RaAgAmSe3 in Cmcm by r2SCAN+rVV10 => mean atoms-in-molecules (AIM) basin volume for Ag 20.4 Å³, mean atoms-in-molecules (AIM) basin volume for Ra 30.8 Å³, mean atoms-in-molecules (AIM) basin volume for Am 20.9 Å³, mean atoms-in-molecules (AIM) basin volume for Se 32.5 Å³
Ca2Au6Zn9 in P6/mmm by DFT (r2SCAN) => mean atoms-in-molecules (AIM) basin volume for Ca 14.1 Å³, mean atoms-in-molecules (AIM) basin volume for Au 24.4 Å³, mean atoms-in-molecules (AIM) basin volume for Zn 16.6 Å³
C$_{2}$H$_{7}$CuNO$_{6}$P$_{2}$ in P2$_{1}$/c by r2SCAN+rVV10 => mean atoms-in-molecules (AIM) basin volume for N 9.8 Å³, mean atoms-in-molecules (AIM) basin volume for H 4.0 Å³, mean atoms-in-molecules (AIM) basin volume for Cu 9.9 Å³, mean atoms-in-molecules (AIM) basin volume for C 10.0 Å³, mean atoms-in-molecules (AIM) basin volume for P 3.5 Å³, mean atoms-in-molecules (AIM) basin volume for O 16.6 Å³
gadolinium pyrogermanate (Gd$_{2}$Ge$_{2}$O$_{7}$) in Fd$\bar{3}$m by DFT (r2SCAN) => mean atoms-in-molecules (AIM) basin volume for Gd 13.7 Å³, mean atoms-in-molecules (AIM) basin volume for Ge 6.3 Å³, mean atoms-in-molecules (AIM) basin volume for O 12.2 Å³
Sc$_{2}$OsTl in P4/mmm by DFT (r2SCAN) => mean atoms-in-molecules (AIM) basin volume for Sc 11.1 Å³, mean atoms-in-molecules (AIM) basin volume for Os 27.1 Å³, mean atoms-in-molecules (AIM) basin volume for Tl 29.7 Å³
Sr2TiNbO6 in P4/mmm by r2SCAN+U => mean atoms-in-molecules (AIM) basin volume for Sr 16.1 Å³, mean atoms-in-molecules (AIM) basin volume for Ti 7.0 Å³, mean atoms-in-molecules (AIM) basin volume for Nb 9.2 Å³, mean atoms-in-molecules (AIM) basin volume for O 12.9 Å³
VFeCoIr in Pmmm by DFT (r2SCAN) => mean atoms-in-molecules (AIM) basin volume for V 9.2 Å³, mean atoms-in-molecules (AIM) basin volume for Fe 10.9 Å³, mean atoms-in-molecules (AIM) basin volume for Co 11.5 Å³, mean atoms-in-molecules (AIM) basin volume for Ir 18.4 Å³
NiIr$_{4}$Ga$_{5}$ in P4/mmm by DFT (r2SCAN) => mean atoms-in-molecules (AIM) basin volume for Ni 12.0 Å³, mean atoms-in-molecules (AIM) basin volume for Ir 18.0 Å³, mean atoms-in-molecules (AIM) basin volume for Ga 10.2 Å³
Ti$_{10}$GeSb$_{6}$ in P$\bar{3}$1m by DFT (r2SCAN) => mean atoms-in-molecules (AIM) basin volume for Ti 12.2 Å³, mean atoms-in-molecules (AIM) basin volume for Ge 22.7 Å³, mean atoms-in-molecules (AIM) basin volume for Sb 27.9 Å³
NbMnSi in P4/nmm by DFT (r2SCAN) => mean atoms-in-molecules (AIM) basin volume for Nb 14.9 Å³, mean atoms-in-molecules (AIM) basin volume for Mn 11.2 Å³, mean atoms-in-molecules (AIM) basin volume for Si 16.4 Å³
Zr$_{3}$Cu$_{4}$Sn$_{4}$ in I$\bar{4}$2m by DFT (r2SCAN) => mean atoms-in-molecules (AIM) basin volume for Zr 15.7 Å³, mean atoms-in-molecules (AIM) basin volume for Cu 18.5 Å³, mean atoms-in-molecules (AIM) basin volume for Sn 27.9 Å³
NaYI4 (sodium yttrium iodide) in P2/m by r2SCAN+rVV10 => mean atoms-in-molecules (AIM) basin volume for Na 9.8 Å³, mean atoms-in-molecules (AIM) basin volume for Y 16.0 Å³, mean atoms-in-molecules (AIM) basin volume for I 51.7 Å³
FrRbSb3 in Fmmm by r2SCAN+rVV10 => mean atoms-in-molecules (AIM) basin volume for Fr 48.4 Å³, mean atoms-in-molecules (AIM) basin volume for Rb 30.9 Å³, mean atoms-in-molecules (AIM) basin volume for Sb 49.1 Å³
NiAs-type AuSn by DFT (r2SCAN) => mean atoms-in-molecules (AIM) basin volume for Au 23.7 Å³, mean atoms-in-molecules (AIM) basin volume for Sn 22.3 Å³
C$_{13}$H$_{18}$BrNO$_{2}$ in P2$_{1}$ by r2SCAN+rVV10 => mean atoms-in-molecules (AIM) basin volume for C 9.0 Å³, mean atoms-in-molecules (AIM) basin volume for H 5.7 Å³, mean atoms-in-molecules (AIM) basin volume for O 17.7 Å³, mean atoms-in-molecules (AIM) basin volume for N 10.5 Å³, mean atoms-in-molecules (AIM) basin volume for Br 41.5 Å³
LaYSe$_{3}$ in Pnma by r2SCAN+rVV10 => mean atoms-in-molecules (AIM) basin volume for La 21.2 Å³, mean atoms-in-molecules (AIM) basin volume for Y 15.3 Å³, mean atoms-in-molecules (AIM) basin volume for Se 31.5 Å³
Rb$_{3}$Mn$_{2}$Br$_{7}$ in I4/mmm by r2SCAN+U+rVV10 => mean atoms-in-molecules (AIM) basin volume for Rb 29.3 Å³, mean atoms-in-molecules (AIM) basin volume for Mn 12.0 Å³, mean atoms-in-molecules (AIM) basin volume for Br 38.3 Å³
BaCuAsF in P4/nmm by DFT (r2SCAN) => mean atoms-in-molecules (AIM) basin volume for Ba 24.6 Å³, mean atoms-in-molecules (AIM) basin volume for Cu 14.3 Å³, mean atoms-in-molecules (AIM) basin volume for As 27.8 Å³, mean atoms-in-molecules (AIM) basin volume for F 15.0 Å³
FrSrSb in P4/nmm by r2SCAN+rVV10 => mean atoms-in-molecules (AIM) basin volume for Fr 51.3 Å³, mean atoms-in-molecules (AIM) basin volume for Sr 23.4 Å³, mean atoms-in-molecules (AIM) basin volume for Sb 67.9 Å³
FrYbCoSe3 in Cmcm by r2SCAN+rVV10 => mean atoms-in-molecules (AIM) basin volume for Fr 41.2 Å³, mean atoms-in-molecules (AIM) basin volume for Yb 15.1 Å³, mean atoms-in-molecules (AIM) basin volume for Co 13.7 Å³, mean atoms-in-molecules (AIM) basin volume for Se 35.5 Å³
Y6Si2PSe3 in C2/m by DFT (r2SCAN) => mean atoms-in-molecules (AIM) basin volume for Y 15.9 Å³, mean atoms-in-molecules (AIM) basin volume for Si 33.8 Å³, mean atoms-in-molecules (AIM) basin volume for P 31.6 Å³, mean atoms-in-molecules (AIM) basin volume for Se 32.9 Å³
Ba$_{3}$ZnAl$_{4}$ in Pmmn by DFT (r2SCAN) => mean atoms-in-molecules (AIM) basin volume for Ba 32.0 Å³, mean atoms-in-molecules (AIM) basin volume for Zn 26.6 Å³, mean atoms-in-molecules (AIM) basin volume for Al 32.3 Å³
Ca3LaZn4 in P4/mmm by DFT (r2SCAN) => mean atoms-in-molecules (AIM) basin volume for Ca 15.5 Å³, mean atoms-in-molecules (AIM) basin volume for La 26.0 Å³, mean atoms-in-molecules (AIM) basin volume for Zn 31.8 Å³
La$_{3}$Au$_{5}$Zn$_{6}$ in Immm by DFT (r2SCAN) => mean atoms-in-molecules (AIM) basin volume for La 21.7 Å³, mean atoms-in-molecules (AIM) basin volume for Au 25.3 Å³, mean atoms-in-molecules (AIM) basin volume for Zn 15.1 Å³
HfPd5Al in P4/mmm by DFT (r2SCAN) => mean atoms-in-molecules (AIM) basin volume for Hf 12.5 Å³, mean atoms-in-molecules (AIM) basin volume for Pd 18.6 Å³, mean atoms-in-molecules (AIM) basin volume for Al 5.7 Å³
PuCdPN in R$\bar{3}$m by DFT (r2SCAN) => mean atoms-in-molecules (AIM) basin volume for Pu 18.5 Å³, mean atoms-in-molecules (AIM) basin volume for Cd 18.6 Å³, mean atoms-in-molecules (AIM) basin volume for P 23.2 Å³, mean atoms-in-molecules (AIM) basin volume for N 14.1 Å³
Cs$_{3}$Tl(SO$_{4}$)$_{2}$ in P$\bar{3}$m1 by DFT (r2SCAN) => mean atoms-in-molecules (AIM) basin volume for Cs 35.3 Å³, mean atoms-in-molecules (AIM) basin volume for Tl 27.6 Å³, mean atoms-in-molecules (AIM) basin volume for S 3.6 Å³, mean atoms-in-molecules (AIM) basin volume for O 17.4 Å³
K$_{2}$MoF$_{6}$ in P$\bar{3}$m1 by r2SCAN+U => mean atoms-in-molecules (AIM) basin volume for K 18.7 Å³, mean atoms-in-molecules (AIM) basin volume for Mo 10.2 Å³, mean atoms-in-molecules (AIM) basin volume for F 14.7 Å³
MnFeCoSb in F-43m by DFT (r2SCAN) => mean atoms-in-molecules (AIM) basin volume for Mn 10.8 Å³, mean atoms-in-molecules (AIM) basin volume for Fe 12.0 Å³, mean atoms-in-molecules (AIM) basin volume for Co 12.1 Å³, mean atoms-in-molecules (AIM) basin volume for Sb 17.4 Å³
MgIr$_{3}$(SO$_{4}$)$_{6}$ in R3 by DFT (r2SCAN) => mean atoms-in-molecules (AIM) basin volume for Mg 4.6 Å³, mean atoms-in-molecules (AIM) basin volume for Ir 13.2 Å³, mean atoms-in-molecules (AIM) basin volume for S 3.5 Å³, mean atoms-in-molecules (AIM) basin volume for O 14.4 Å³
Li4TlMn3Cl12 in P1 by r2SCAN+U+rVV10 => mean atoms-in-molecules (AIM) basin volume for Li 3.6 Å³, mean atoms-in-molecules (AIM) basin volume for Tl 33.0 Å³, mean atoms-in-molecules (AIM) basin volume for Mn 10.7 Å³, mean atoms-in-molecules (AIM) basin volume for Cl 29.9 Å³
MgTi5O10 in P21/m by r2SCAN+U => mean atoms-in-molecules (AIM) basin volume for Mg 4.7 Å³, mean atoms-in-molecules (AIM) basin volume for Ti 7.5 Å³, mean atoms-in-molecules (AIM) basin volume for O 14.3 Å³